| Compound | Case | Functional | Peak pull-back force F_max(Cl) [eV/Å] | Upward shift of the chlorine atom where the force is largest [Å] | Trajectory angle to the surface normal upon detachment of the chlorine [degrees] | Kinetic energy of Cl parallel to the surface at the moment of escape [eV] | Slab kinetic energy as the Cl atom clears the surface [eV] | Maximum slab-atom displacement d_max as the Cl clears the surface [Å] |
|---|---|---|---|---|---|---|---|---|
| Si0.5Ge0.5(100)-(2×1), with one H on each dimer atom, then modified (H replaced by Cl: 6.5 per nm²) | recoil ejection of Cl from the surface, kick along the outward normal to the Cl atom, which has 1 Cl-Ge bond to the surface and is outermost, 1.22 nm² cell at 0 K, one trajectory after a recoil of 4.014 eV | r2SCAN molecular dynamics | 2.34 | 0.58 | 20 | 0.05 | 0.15 | 0.41 |
| α-cristobalite SiO2(101) with 4.9 single silanols per nm², then modified (added HCl: 1.2 per nm²) | recoil ejection of Cl from the surface, kick along the outward normal to the Cl atom, which has no covalent bonds to the surface and is outermost, 1.63 nm² cell at 0 K, one trajectory after a recoil of 6.161 eV | r2SCAN molecular dynamics | 1.32 | 1.00 | 5 | 0.02 | 0.12 | 0.57 |